Relaxed structures from a DFT study of Mn substituting for Cu at the coincidence interface of Al-terminated θ-CuAl2(001) with two sheets of graphene

They can include metastable forms and reference structures, such as a clean host or a free molecule. Learned potentials proposed many of the starting structures, and made any amorphous part.

A periodic cell (Al64Cu31Mn, net moment 3 μB), relaxed in r2SCAN+rVV10:
96
Lattice="11.9776 0 0 0 11.9776 0 0 0 9.5793" pbc="T T T"
Al 0.552 0.521 1.179
Al 6.554 0.514 1.162
Al 2.48 2.434 1.153
Al 8.454 2.428 1.162
Al 5.474 3.517 1.162
Al 11.46 3.508 1.16
Al 3.556 5.421 1.16
Al 9.545 5.412 1.163
Al 0.557 6.492 1.154
Al 6.563 6.5 1.164
Al 2.485 8.402 1.178
Al 8.462 8.413 1.16
Al 5.479 9.49 1.155
Al 11.45 9.491 1.179
Al 3.565 11.421 1.18
Al 9.533 11.418 1.154
Cu 4.536 1.493 2.364
Cu 10.478 1.493 2.364
Cu 1.521 4.463 2.363
Cu 7.51 4.463 2.364
Cu 4.537 7.435 2.363
Cu 10.479 7.436 2.365
Mn 1.522 10.451 2.366
Cu 7.508 10.452 2.364
Al 0.554 8.405 3.55
Al 3.567 9.487 3.55
Al 11.449 11.418 3.547
Al 2.483 0.524 3.551
Al 8.463 0.513 3.567
Al 0.555 2.437 3.573
Al 6.56 2.428 3.566
Al 3.558 3.509 3.569
Al 9.545 3.518 3.566
Al 5.473 5.411 3.566
Al 11.459 5.419 3.567
Al 2.483 6.492 3.572
Al 8.456 6.5 3.566
Al 6.552 8.414 3.566
Al 9.536 9.49 3.573
Al 5.48 11.415 3.574
Cu 4.516 1.466 4.756
Cu 10.506 1.47 4.756
Cu 1.519 4.465 4.764
Cu 7.508 4.464 4.762
Cu 4.512 7.455 4.755
Cu 10.502 7.461 4.757
Cu 1.517 10.452 4.776
Cu 7.508 10.453 4.764
Al 5.46 9.498 5.949
Al 0.559 0.522 5.963
Al 6.563 0.524 5.961
Al 2.473 2.414 5.95
Al 8.464 2.424 5.955
Al 5.47 3.505 5.957
Al 11.45 3.516 5.962
Al 3.567 5.41 5.961
Al 9.548 5.421 5.957
Al 0.567 6.513 5.953
Al 6.554 6.506 5.956
Al 2.479 8.405 5.96
Al 8.453 8.404 5.961
Al 11.452 9.492 5.963
Al 3.564 11.412 5.96
Al 9.556 11.407 5.951
Cu 4.518 1.474 7.154
Cu 10.497 1.473 7.154
Cu 1.52 4.463 7.153
Cu 7.509 4.464 7.154
Cu 4.518 7.454 7.153
Cu 10.498 7.454 7.154
Cu 1.52 10.452 7.155
Cu 7.508 10.452 7.153
Al 2.477 0.522 8.345
Al 8.453 0.522 8.346
Al 3.568 3.519 8.345
Al 11.45 5.41 8.346
Al 0.561 8.405 8.348
Al 6.563 8.405 8.345
Al 3.566 9.493 8.345
Al 11.451 11.413 8.347
Al 0.564 2.415 8.354
Al 6.553 2.424 8.351
Al 9.548 3.507 8.352
Al 5.468 5.421 8.351
Al 2.474 6.512 8.354
Al 8.466 6.504 8.351
Al 9.557 9.5 8.358
Al 5.46 11.407 8.356
Cu 1.519 4.463 9.542
Cu 7.508 4.465 9.546
Cu 1.521 10.453 9.534
Cu 7.506 10.453 9.543
Cu 4.511 1.472 9.551
Cu 10.501 1.467 9.551
Cu 4.517 7.461 9.55
Cu 10.507 7.458 9.552

A periodic cell (Al60C80Cu29Mn, net moment 2.7 μB), relaxed in r2SCAN+rVV10 with the first 58 atoms held:
170
Lattice="5.9905 5.9905 0 -11.981 5.9905 0 -0.4196 -0.4196 19.7198" pbc="T T T"
C -1.664 1.918 14.944
C -3.055 2.309 14.935
C 0.729 2.502 14.941
C -0.66 2.914 14.92
C -5.859 3.106 14.927
C -7.25 3.51 14.918
C -1.061 4.307 14.917
C -2.451 4.716 14.936
C -7.655 4.902 14.927
C -9.041 5.315 14.938
C -0.06 5.302 14.94
C -5.254 5.507 14.93
C 3.722 5.499 14.941
C 2.335 5.91 14.925
C -2.864 6.102 14.932
C -4.254 6.506 14.918
C -9.45 6.704 14.92
C -10.842 7.105 14.925
C 1.934 7.302 14.92
C -8.452 7.706 14.935
C 0.545 7.71 14.938
C -4.659 7.897 14.932
C -6.044 8.309 14.936
C -2.257 8.504 14.942
C -8.843 9.097 14.944
C -6.454 9.7 14.917
C -7.846 10.1 14.92
C -5.459 10.701 14.94
C -1.261 0.516 14.996
C 1.737 3.51 14.996
C -3.456 3.708 14.985
C -4.858 4.113 14.963
C 1.332 4.911 14.953
C -6.648 5.902 14.963
C -11.84 6.102 14.953
C -0.46 6.701 14.998
C -1.862 7.109 14.981
C -7.053 7.305 14.985
C -3.652 8.898 14.981
C -4.059 10.301 14.998
Cu -1.098 0.675 17.244
Cu 1.895 3.673 17.244
Cu -3.961 3.789 17.232
Cu -6.971 6.799 17.232
Cu -0.973 6.787 17.231
Cu -3.974 9.788 17.231
Al -3.086 1.701 18.49
Al -6.033 2.825 18.484
Al -0.11 2.755 18.494
Al -7.935 4.728 18.484
Al -1.942 4.727 18.487
Al 3.975 4.66 18.494
Al -10.982 5.792 18.486
Al -4.933 5.828 18.483
Al 1.022 5.769 18.486
Al -9.06 7.675 18.49
Al -3.03 7.73 18.478
Al -6.034 8.819 18.487
Al 1.444 2.108 1.112
Al -1.544 3.214 1.095
Al -5.623 5.138 1.085
Al 0.35 5.113 1.103
Al -8.623 6.224 1.102
Al -2.645 6.232 1.094
Al 3.332 6.198 1.112
Al -4.535 8.132 1.1
Al 1.469 8.123 1.088
Al -7.546 9.206 1.1
Al -1.531 9.237 1.104
Al -5.641 11.095 1.115
Cu -0.603 1.164 2.293
Cu -3.582 4.175 2.275
Cu 2.397 4.157 2.3
Cu -6.58 7.174 2.304
Cu -0.584 7.173 2.26
Cu -3.586 10.171 2.292
Al -1.545 5.125 3.45
Al -2.63 2.147 3.47
Al -5.619 3.228 3.457
Al 0.374 3.198 3.492
Al -7.553 5.145 3.482
Al 4.429 5.12 3.497
Al -10.533 6.213 3.489
Al -4.555 6.199 3.467
Al 1.455 6.191 3.462
Al -8.607 8.134 3.491
Al -2.635 8.127 3.461
Al -5.613 9.202 3.485
Cu -0.575 7.159 4.623
Cu -0.609 1.184 4.682
Cu -3.591 4.186 4.673
Cu 2.409 4.152 4.711
Cu -6.578 7.168 4.707
Cu -3.586 10.162 4.696
Al -4.522 2.126 5.79
Al -1.547 3.241 5.832
Al 0.351 5.114 5.815
Al -2.617 6.229 5.791
Al 3.343 6.201 5.843
Al -1.522 9.204 5.792
Al -5.643 11.121 5.827
Al 1.429 2.118 5.875
Al -5.612 5.134 5.882
Al -8.617 6.209 5.887
Al -4.536 8.121 5.878
Al -7.547 9.187 5.919
Cu -0.563 7.157 7.036
Cu -0.618 1.213 7.133
Cu -3.574 4.175 7.125
Cu -3.572 10.151 7.136
Cu 2.382 4.155 7.186
Mn -6.56 7.15 7.198
Al -2.713 2.084 8.073
Al -5.594 3.143 8.113
Al 0.225 3.35 8.084
Al -7.461 5.033 8.118
Al 4.479 5.129 8.114
Al 1.442 6.228 8.095
Al -4.396 6.326 8.111
Al -8.734 7.97 8.126
Al -5.639 9.247 8.144
Al -1.614 5.239 8.158
Al -10.644 6.118 8.185
Al -2.477 8.191 8.154
C -1.355 0.567 11.629
C 1.04 1.167 11.627
C -0.352 1.571 11.627
C 2.043 2.17 11.627
C -3.152 2.363 11.616
C -4.546 2.768 11.615
C -0.756 2.963 11.623
C -2.149 3.367 11.615
C -7.346 3.562 11.636
C 1.64 3.562 11.629
C 0.247 3.966 11.626
C -4.95 4.161 11.623
C 4.036 4.16 11.625
C -6.343 4.566 11.634
C 2.644 4.565 11.626
C -2.554 4.76 11.613
C -3.947 5.165 11.618
C 5.04 5.164 11.629
C -9.142 5.359 11.625
C -0.157 5.359 11.623
C -10.536 5.764 11.622
C -1.55 5.764 11.618
C -6.747 5.958 11.631
C 2.24 5.957 11.622
C -8.139 6.362 11.625
C 0.847 6.362 11.617
C -4.351 6.558 11.627
C -5.744 6.962 11.628
C 3.243 6.961 11.625
C -1.955 7.157 11.631
C -3.347 7.561 11.634
C -8.544 7.755 11.621
C 0.442 7.755 11.618
C -0.951 8.16 11.63
C -6.149 8.353 11.623
C -7.541 8.758 11.622
C -3.751 8.953 11.632
C -5.145 9.358 11.623
C -2.748 9.957 11.633
C -5.549 10.751 11.629
Cu -1.037 0.727 19.621
Cu 1.953 3.728 19.615
Cu -3.995 3.766 19.596
Cu -6.995 6.763 19.615
Cu -1.006 6.765 19.602
Cu -3.997 9.756 19.608

A periodic cell (Al60C80Cu29Mn, net moment 2.7 μB), relaxed in r2SCAN+rVV10 with the first 58 atoms held:
170
Lattice="5.9905 5.9905 0 -11.981 5.9905 0 -0.4196 -0.4196 19.7198" pbc="T T T"
C -1.664 1.918 14.944
C -3.055 2.309 14.935
C 0.729 2.502 14.941
C -0.66 2.914 14.92
C -5.859 3.106 14.927
C -7.25 3.51 14.918
C -1.061 4.307 14.917
C -2.451 4.716 14.936
C -7.655 4.902 14.927
C -9.041 5.315 14.938
C -0.06 5.302 14.94
C -5.254 5.507 14.93
C 3.722 5.499 14.941
C 2.335 5.91 14.925
C -2.864 6.102 14.932
C -4.254 6.506 14.918
C -9.45 6.704 14.92
C -10.842 7.105 14.925
C 1.934 7.302 14.92
C -8.452 7.706 14.935
C 0.545 7.71 14.938
C -4.659 7.897 14.932
C -6.044 8.309 14.936
C -2.257 8.504 14.942
C -8.843 9.097 14.944
C -6.454 9.7 14.917
C -7.846 10.1 14.92
C -5.459 10.701 14.94
C -1.261 0.516 14.996
C 1.737 3.51 14.996
C -3.456 3.708 14.985
C -4.858 4.113 14.963
C 1.332 4.911 14.953
C -6.648 5.902 14.963
C -11.84 6.102 14.953
C -0.46 6.701 14.998
C -1.862 7.109 14.981
C -7.053 7.305 14.985
C -3.652 8.898 14.981
C -4.059 10.301 14.998
Cu -1.098 0.675 17.244
Cu 1.895 3.673 17.244
Cu -3.961 3.789 17.232
Cu -6.971 6.799 17.232
Cu -0.973 6.787 17.231
Cu -3.974 9.788 17.231
Al -3.086 1.701 18.49
Al -6.033 2.825 18.484
Al -0.11 2.755 18.494
Al -7.935 4.728 18.484
Al -1.942 4.727 18.487
Al 3.975 4.66 18.494
Al -10.982 5.792 18.486
Al -4.933 5.828 18.483
Al 1.022 5.769 18.486
Al -9.06 7.675 18.49
Al -3.03 7.73 18.478
Al -6.034 8.819 18.487
Al 1.437 2.103 1.11
Al -1.539 3.209 1.093
Al -5.638 5.133 1.087
Al 0.343 5.118 1.104
Al -8.624 6.226 1.101
Al -2.637 6.238 1.094
Al 3.336 6.204 1.111
Al -4.535 8.129 1.1
Al 1.46 8.114 1.089
Al -7.534 9.213 1.105
Al -1.536 9.22 1.101
Al -5.635 11.107 1.108
Cu -0.602 1.163 2.298
Cu -3.586 4.174 2.257
Cu 2.395 4.158 2.291
Cu -6.581 7.175 2.288
Cu -0.585 7.17 2.278
Cu -3.585 10.169 2.307
Al -1.54 5.131 3.45
Al -2.619 2.124 3.461
Al -5.633 3.215 3.46
Al 0.365 3.191 3.488
Al 4.437 5.126 3.496
Al -7.549 5.151 3.482
Al -10.55 6.196 3.489
Al -4.541 6.22 3.458
Al 1.433 6.203 3.47
Al -8.625 8.116 3.487
Al -2.615 8.14 3.47
Al -5.615 9.197 3.485
Cu -3.574 4.157 4.623
Cu -0.581 1.161 4.707
Cu 2.387 4.181 4.68
Cu -6.579 7.171 4.694
Cu -0.603 7.176 4.675
Cu -3.582 10.161 4.709
Al -4.534 2.112 5.792
Al -1.529 3.224 5.811
Al -5.62 5.112 5.788
Al 0.337 5.13 5.833
Al -2.648 6.199 5.791
Al 3.361 6.219 5.84
Al -7.541 9.222 5.825
Al 1.457 2.144 5.869
Al -8.615 6.211 5.889
Al -4.54 8.119 5.879
Al -1.545 9.195 5.887
Al -5.608 11.123 5.916
Cu -3.57 4.145 7.034
Cu 2.368 4.192 7.128
Cu -6.568 7.159 7.137
Cu -0.591 7.158 7.129
Cu -0.583 1.196 7.18
Mn -3.562 10.144 7.195
Al -2.661 2.13 8.084
Al -5.543 3.187 8.115
Al 0.235 3.342 8.084
Al -7.434 5.053 8.117
Al 4.431 5.097 8.115
Al -10.398 6.314 8.127
Al 1.494 6.278 8.078
Al -2.75 7.972 8.107
Al -5.665 9.239 8.139
Al -1.642 5.189 8.15
Al -4.612 6.05 8.158
Al -8.541 8.223 8.175
C -1.271 0.656 11.63
C -2.663 1.059 11.627
C 1.124 1.256 11.626
C -0.268 1.659 11.627
C 2.127 2.259 11.63
C -3.068 2.452 11.62
C -4.462 2.857 11.619
C -0.672 3.051 11.625
C -2.064 3.456 11.62
C -7.262 3.651 11.633
C 1.724 3.651 11.63
C -8.655 4.055 11.632
C 0.331 4.055 11.625
C 4.12 4.25 11.63
C -4.866 4.25 11.631
C -6.259 4.654 11.638
C 2.728 4.654 11.629
C -2.47 4.849 11.616
C -3.863 5.253 11.627
C 5.124 5.253 11.628
C -9.058 5.448 11.625
C -0.073 5.448 11.618
C -10.452 5.853 11.62
C -1.466 5.853 11.613
C -6.663 6.047 11.633
C 2.324 6.046 11.623
C -8.056 6.45 11.626
C 0.931 6.451 11.614
C -4.267 6.647 11.631
C -5.659 7.05 11.63
C -1.871 7.246 11.623
C -3.263 7.65 11.632
C -8.46 7.845 11.625
C 0.525 7.845 11.615
C -0.867 8.249 11.623
C -6.064 8.443 11.624
C -7.457 8.848 11.627
C -3.667 9.043 11.632
C -5.06 9.447 11.624
C -5.464 10.84 11.625
Cu -1.04 0.729 19.614
Cu 1.955 3.726 19.621
Cu -3.999 3.768 19.599
Cu -6.995 6.763 19.603
Cu -1.004 6.761 19.6
Cu -3.996 9.755 19.62

A periodic cell (Al60C80Cu29Mn, net moment 2.7 μB), relaxed in r2SCAN+rVV10 with the first 58 atoms held:
170
Lattice="5.9905 5.9905 0 -11.981 5.9905 0 -0.4196 -0.4196 19.7198" pbc="T T T"
C -1.664 1.918 14.944
C -3.055 2.309 14.935
C 0.729 2.502 14.941
C -0.66 2.914 14.92
C -5.859 3.106 14.927
C -7.25 3.51 14.918
C -1.061 4.307 14.917
C -2.451 4.716 14.936
C -7.655 4.902 14.927
C -9.041 5.315 14.938
C -0.06 5.302 14.94
C -5.254 5.507 14.93
C 3.722 5.499 14.941
C 2.335 5.91 14.925
C -2.864 6.102 14.932
C -4.254 6.506 14.918
C -9.45 6.704 14.92
C -10.842 7.105 14.925
C 1.934 7.302 14.92
C -8.452 7.706 14.935
C 0.545 7.71 14.938
C -4.659 7.897 14.932
C -6.044 8.309 14.936
C -2.257 8.504 14.942
C -8.843 9.097 14.944
C -6.454 9.7 14.917
C -7.846 10.1 14.92
C -5.459 10.701 14.94
C -1.261 0.516 14.996
C 1.737 3.51 14.996
C -3.456 3.708 14.985
C -4.858 4.113 14.963
C 1.332 4.911 14.953
C -6.648 5.902 14.963
C -11.84 6.102 14.953
C -0.46 6.701 14.998
C -1.862 7.109 14.981
C -7.053 7.305 14.985
C -3.652 8.898 14.981
C -4.059 10.301 14.998
Cu -1.098 0.675 17.244
Cu 1.895 3.673 17.244
Cu -3.961 3.789 17.232
Cu -6.971 6.799 17.232
Cu -0.973 6.787 17.231
Cu -3.974 9.788 17.231
Al -3.086 1.701 18.49
Al -6.033 2.825 18.484
Al -0.11 2.755 18.494
Al -7.935 4.728 18.484
Al -1.942 4.727 18.487
Al 3.975 4.66 18.494
Al -10.982 5.792 18.486
Al -4.933 5.828 18.483
Al 1.022 5.769 18.486
Al -9.06 7.675 18.49
Al -3.03 7.73 18.478
Al -6.034 8.819 18.487
Al 1.431 2.114 1.112
Al -1.55 3.211 1.098
Al -5.626 5.131 1.082
Al 0.341 5.111 1.111
Al -8.636 6.229 1.097
Al -2.64 6.227 1.095
Al 3.333 6.2 1.112
Al -4.527 8.128 1.094
Al 1.466 8.122 1.097
Al -7.543 9.222 1.1
Al -1.536 9.229 1.101
Al -5.639 11.11 1.107
Cu -0.608 1.17 2.318
Cu -3.585 4.178 2.28
Cu 2.389 4.163 2.302
Cu -6.582 7.176 2.268
Cu -0.59 7.172 2.273
Cu -3.589 10.171 2.285
Al -2.623 2.148 3.483
Al -5.619 3.219 3.463
Al 0.369 3.199 3.498
Al -7.549 5.136 3.462
Al -1.552 5.128 3.47
Al 4.414 5.136 3.497
Al -10.557 6.2 3.485
Al -4.544 6.2 3.456
Al 1.447 6.21 3.478
Al -8.632 8.123 3.477
Al -2.634 8.143 3.46
Al -5.625 9.217 3.469
Cu -6.572 7.159 4.643
Cu -0.61 7.184 4.649
Cu -0.6 1.174 4.724
Cu -3.58 4.163 4.682
Cu 2.394 4.171 4.709
Cu -3.598 10.178 4.686
Al -4.556 2.118 5.82
Al -5.637 5.109 5.813
Al 0.337 5.138 5.815
Al -8.618 6.233 5.821
Al -2.652 6.215 5.806
Al -4.531 8.123 5.804
Al -7.521 9.204 5.811
Al -1.543 9.232 5.824
Al 1.438 2.138 5.903
Al -1.561 3.206 5.907
Al 3.355 6.207 5.905
Al -5.618 11.132 5.91
Cu -3.605 4.168 7.138
Cu -6.561 7.145 7.069
Cu -0.625 7.198 7.077
Cu -3.572 10.17 7.145
Mn -0.599 1.179 7.227
Cu 2.4 4.175 7.157
Al -2.781 2.017 8.127
Al -5.657 3.236 8.104
Al 0.289 3.316 8.138
Al 4.517 5.027 8.135
Al -7.504 5.116 8.102
Al -1.572 5.193 8.122
Al -4.521 6.234 8.075
Al -10.398 6.33 8.129
Al -2.688 8.08 8.065
Al -5.604 9.14 8.124
Al 1.304 6.148 8.175
Al -8.493 8.188 8.168
C -1.224 0.557 11.627
C -2.616 0.96 11.623
C -0.221 1.56 11.625
C -3.021 2.353 11.614
C -4.415 2.758 11.618
C -0.625 2.952 11.622
C -2.018 3.356 11.615
C -7.215 3.552 11.635
C 1.771 3.551 11.628
C -8.607 3.955 11.627
C 0.378 3.956 11.625
C -4.819 4.151 11.628
C -6.211 4.554 11.637
C 2.775 4.555 11.626
C -2.423 4.749 11.615
C -3.816 5.154 11.623
C -9.011 5.348 11.619
C -0.026 5.348 11.625
C -10.405 5.753 11.613
C -1.419 5.753 11.619
C -6.615 5.947 11.631
C 2.372 5.947 11.623
C -8.008 6.351 11.624
C 0.977 6.352 11.619
C -4.219 6.546 11.628
C -5.612 6.95 11.626
C -10.81 7.147 11.622
C -1.824 7.146 11.629
C -3.216 7.55 11.632
C -8.413 7.745 11.623
C 0.572 7.745 11.621
C -9.807 8.149 11.626
C -0.82 8.15 11.629
C -6.017 8.343 11.62
C -7.409 8.748 11.623
C -3.619 8.942 11.627
C -5.013 9.347 11.616
C -7.813 10.141 11.624
C -5.418 10.74 11.617
C -6.81 11.145 11.623
Cu -1.041 0.731 19.63
Cu 1.95 3.729 19.618
Cu -3.997 3.766 19.599
Cu -6.997 6.766 19.602
Cu -1.002 6.761 19.607
Cu -3.997 9.756 19.603

A periodic cell (Al60C80Cu30), relaxed in r2SCAN+rVV10 with the first 58 atoms held:
170
Lattice="5.9905 5.9905 0 -11.981 5.9905 0 -0.4196 -0.4196 19.7198" pbc="T T T"
C -1.664 1.918 14.944
C -3.055 2.309 14.935
C 0.729 2.502 14.941
C -0.66 2.914 14.92
C -5.859 3.106 14.927
C -7.25 3.51 14.918
C -1.061 4.307 14.917
C -2.451 4.716 14.936
C -7.655 4.902 14.927
C -9.041 5.315 14.938
C -0.06 5.302 14.94
C -5.254 5.507 14.93
C 3.722 5.499 14.941
C 2.335 5.91 14.925
C -2.864 6.102 14.932
C -4.254 6.506 14.918
C -9.45 6.704 14.92
C -10.842 7.105 14.925
C 1.934 7.302 14.92
C -8.452 7.706 14.935
C 0.545 7.71 14.938
C -4.659 7.897 14.932
C -6.044 8.309 14.936
C -2.257 8.504 14.942
C -8.843 9.097 14.944
C -6.454 9.7 14.917
C -7.846 10.1 14.92
C -5.459 10.701 14.94
C -1.261 0.516 14.996
C 1.737 3.51 14.996
C -3.456 3.708 14.985
C -4.858 4.113 14.963
C 1.332 4.911 14.953
C -6.648 5.902 14.963
C -11.84 6.102 14.953
C -0.46 6.701 14.998
C -1.862 7.109 14.981
C -7.053 7.305 14.985
C -3.652 8.898 14.981
C -4.059 10.301 14.998
Cu -1.098 0.675 17.244
Cu 1.895 3.673 17.244
Cu -3.961 3.789 17.232
Cu -6.971 6.799 17.232
Cu -0.973 6.787 17.231
Cu -3.974 9.788 17.231
Al -3.086 1.701 18.49
Al -6.033 2.825 18.484
Al -0.11 2.755 18.494
Al -7.935 4.728 18.484
Al -1.942 4.727 18.487
Al 3.975 4.66 18.494
Al -10.982 5.792 18.486
Al -4.933 5.828 18.483
Al 1.022 5.769 18.486
Al -9.06 7.675 18.49
Al -3.03 7.73 18.478
Al -6.034 8.819 18.487
Al 1.435 2.11 1.112
Al -1.546 3.215 1.1
Al -5.63 5.134 1.088
Al 0.342 5.12 1.11
Al -8.629 6.228 1.099
Al -2.636 6.229 1.101
Al 3.328 6.204 1.112
Al -4.531 8.125 1.1
Al 1.458 8.123 1.1
Al -7.544 9.213 1.101
Al -1.532 9.225 1.106
Al -5.644 11.105 1.108
Cu -0.609 1.169 2.298
Cu -3.587 4.178 2.284
Cu 2.388 4.162 2.302
Cu -6.584 7.174 2.285
Cu -0.59 7.171 2.289
Cu -3.588 10.17 2.287
Al -2.633 2.14 3.476
Al -5.621 3.211 3.473
Al 0.362 3.2 3.492
Al -7.548 5.143 3.472
Al -1.556 5.138 3.474
Al 4.419 5.134 3.491
Al -10.55 6.205 3.476
Al -4.555 6.207 3.466
Al 1.434 6.199 3.482
Al -8.62 8.132 3.48
Al -2.625 8.134 3.467
Al -5.624 9.204 3.472
Cu -0.601 1.173 4.696
Cu -3.592 4.176 4.677
Cu 2.393 4.17 4.705
Cu -6.588 7.172 4.68
Cu -0.597 7.17 4.685
Cu -3.589 10.162 4.679
Al -4.536 2.125 5.84
Al -1.542 3.229 5.841
Al -5.646 5.121 5.83
Al -8.641 6.222 5.838
Al -2.647 6.221 5.836
Al -4.539 8.113 5.834
Al -1.538 9.218 5.839
Al -5.641 11.106 5.842
Al 1.444 2.125 5.864
Al 0.347 5.125 5.857
Al 3.345 6.217 5.865
Al -7.534 9.215 5.854
Cu -3.597 4.176 7.12
Cu -6.592 7.169 7.128
Cu -0.598 7.172 7.135
Cu -3.585 10.158 7.123
Cu -0.598 1.179 7.151
Cu 2.399 4.173 7.167
Al -2.672 2.119 8.103
Al -5.667 3.258 8.089
Al 0.293 3.277 8.098
Al -7.509 5.099 8.091
Al -1.545 5.116 8.108
Al 4.508 5.069 8.097
Al -10.511 6.218 8.109
Al -4.523 6.24 8.086
Al 1.485 6.269 8.102
Al -8.68 8.061 8.094
Al -2.686 8.077 8.079
Al -5.636 9.218 8.108
C -1.227 0.542 11.62
C -2.619 0.945 11.618
C -0.224 1.545 11.618
C -3.024 2.338 11.61
C -4.417 2.743 11.61
C -0.628 2.938 11.616
C -2.02 3.342 11.61
C -7.217 3.537 11.625
C 1.769 3.537 11.619
C -8.609 3.941 11.618
C 0.376 3.941 11.617
C -4.822 4.136 11.619
C -6.214 4.54 11.627
C 2.772 4.54 11.617
C -2.425 4.735 11.607
C -3.818 5.14 11.615
C -9.014 5.334 11.609
C -0.028 5.334 11.612
C -10.408 5.739 11.607
C -1.421 5.739 11.607
C -6.618 5.932 11.619
C 2.369 5.932 11.614
C -8.011 6.337 11.61
C 0.975 6.337 11.607
C -4.222 6.532 11.619
C -5.615 6.936 11.614
C -10.812 7.132 11.615
C -1.826 7.132 11.618
C -3.218 7.536 11.623
C -8.416 7.73 11.609
C 0.57 7.731 11.609
C -9.809 8.135 11.617
C -0.823 8.135 11.618
C -6.02 8.329 11.607
C -7.412 8.734 11.609
C -3.622 8.928 11.618
C -5.016 9.333 11.608
C -7.817 10.126 11.615
C -5.42 10.726 11.613
C -6.813 11.13 11.617
Cu -1.042 0.731 19.62
Cu 1.95 3.729 19.623
Cu -3.998 3.766 19.606
Cu -6.995 6.764 19.605
Cu -1.005 6.763 19.61
Cu -3.997 9.755 19.61

A slab (Al60C80Cu29Mn, net moment 2.4 μB), relaxed in r2SCAN+rVV10 with the first 58 atoms held:
170
Lattice="5.9905 5.9905 0 -11.981 5.9905 0 0 0 29.23" pbc="T T F"
C -1.664 1.918 9.841
C -3.055 2.309 9.832
C 0.729 2.502 9.838
C -0.66 2.914 9.816
C -5.859 3.106 9.823
C -1.061 4.307 9.814
C -2.451 4.716 9.832
C -7.655 4.902 9.823
C 1.332 4.911 9.85
C -9.041 5.315 9.835
C -0.06 5.302 9.836
C -5.254 5.507 9.826
C 3.722 5.499 9.838
C 2.335 5.91 9.822
C -11.84 6.102 9.85
C -2.864 6.102 9.829
C -4.254 6.506 9.815
C -9.45 6.704 9.817
C -10.842 7.105 9.822
C 1.934 7.302 9.817
C -8.452 7.706 9.832
C 0.545 7.71 9.835
C -4.659 7.897 9.829
C -6.044 8.309 9.832
C -2.257 8.504 9.838
C -8.843 9.097 9.841
C -1.26 9.5 9.814
C -6.454 9.7 9.814
C -7.846 10.1 9.816
C -5.459 10.701 9.836
C 1.737 3.51 9.893
C -3.456 3.708 9.882
C -4.858 4.113 9.86
C -6.648 5.902 9.86
C 4.729 6.506 9.893
C -0.46 6.701 9.895
C -1.862 7.109 9.878
C -7.053 7.305 9.882
C -3.652 8.898 9.878
C -4.059 10.301 9.895
Cu -1.098 0.675 12.141
Cu 1.895 3.673 12.141
Cu -3.961 3.789 12.129
Cu -6.971 6.799 12.129
Cu -0.973 6.787 12.128
Cu -3.974 9.788 12.128
Al -3.086 1.701 13.387
Al -0.11 2.755 13.391
Al -7.935 4.728 13.38
Al -1.942 4.727 13.384
Al 3.975 4.66 13.391
Al -10.982 5.792 13.383
Al -4.933 5.828 13.38
Al 1.022 5.769 13.383
Al -9.06 7.675 13.387
Al -3.03 7.73 13.375
Al -6.034 8.819 13.384
Al -0.043 8.815 13.38
C -0.197 1.534 6.486
C -2.996 2.329 6.485
C -4.39 2.732 6.485
C -0.6 2.928 6.485
C -1.994 3.331 6.484
C 1.796 3.527 6.487
C 0.402 3.93 6.486
C -4.794 4.126 6.486
C -6.187 4.529 6.485
C 2.799 4.529 6.486
C -2.397 4.725 6.485
C -3.791 5.128 6.485
C -8.987 5.324 6.485
C -0.001 5.324 6.486
C -10.38 5.728 6.485
C -1.395 5.728 6.486
C -6.591 5.923 6.486
C 2.395 5.923 6.485
C -7.984 6.327 6.485
C 1.002 6.326 6.485
C -4.195 6.522 6.485
C 4.791 6.522 6.487
C -5.588 6.926 6.485
C 3.398 6.925 6.486
C -10.784 7.121 6.485
C -1.798 7.121 6.487
C -3.192 7.524 6.487
C -8.388 7.72 6.485
C 0.598 7.72 6.485
C -9.781 8.124 6.486
C -0.795 8.124 6.486
C -5.992 8.319 6.485
C -7.385 8.723 6.485
C -3.596 8.918 6.487
C -4.989 9.322 6.486
C -1.199 9.517 6.485
C -2.593 9.921 6.486
C -7.789 10.116 6.485
C -5.393 10.715 6.486
C -6.786 11.119 6.486
Cu -1.041 0.732 14.524
Cu 1.951 3.73 14.515
Cu -3.997 3.764 14.496
Cu -6.998 6.766 14.5
Cu -1.003 6.761 14.506
Cu -3.997 9.756 14.5
Al 1.011 1.695 15.719
Al -1.97 2.79 15.708
Al -6.043 4.712 15.691
Al -0.079 4.691 15.72
Al -9.057 5.808 15.707
Al -3.06 5.804 15.705
Al 2.913 5.781 15.719
Al -4.945 7.709 15.703
Al 1.046 7.703 15.709
Al -7.963 8.802 15.709
Al -1.957 8.808 15.71
Al -6.059 10.691 15.715
Cu -1.028 0.749 16.931
Cu 1.968 3.743 16.917
Cu -4.005 3.757 16.902
Cu -7.002 6.755 16.886
Cu -1.011 6.751 16.893
Cu -4.01 9.751 16.905
Al -3.039 1.728 18.103
Al -0.053 2.779 18.111
Al -7.971 4.716 18.081
Al -1.974 4.708 18.094
Al 3.995 4.716 18.11
Al -10.981 5.778 18.103
Al -4.965 5.775 18.076
Al 1.024 5.788 18.099
Al -9.051 7.704 18.094
Al -3.054 7.725 18.08
Al -6.044 8.796 18.089
Al -0.045 8.786 18.085
Cu -1.02 0.753 19.338
Cu -3.999 3.738 19.307
Cu 1.973 3.751 19.321
Cu -6.991 6.738 19.26
Cu -1.032 6.764 19.27
Cu -4.022 9.76 19.309
Al -6.058 4.688 20.443
Al -0.082 4.72 20.446
Al -9.037 5.817 20.446
Al -3.071 5.79 20.441
Al -4.952 7.704 20.435
Al -7.948 8.778 20.438
Al 1.019 1.715 20.515
Al -1.975 2.782 20.537
Al 2.934 5.789 20.517
Al 1.013 7.682 20.454
Al -1.969 8.812 20.455
Al -6.047 10.711 20.539
Cu -6.981 6.726 21.682
Cu -1.047 6.776 21.697
Mn -1.014 0.754 21.84
Cu -4.024 3.739 21.762
Cu 1.977 3.753 21.758
Cu -4 9.755 21.765
Al -7.939 4.712 22.731
Al -1.969 4.751 22.734
Al -4.942 5.808 22.696
Al -10.799 5.945 22.736
Al 2.788 7.557 22.736
Al -3.112 7.665 22.688
Al -6.053 8.741 22.732
Al -0.102 8.814 22.723
Al -0.109 2.864 22.762
Al 4.062 4.638 22.762
Al 0.865 5.7 22.82
Al -8.877 7.807 22.824
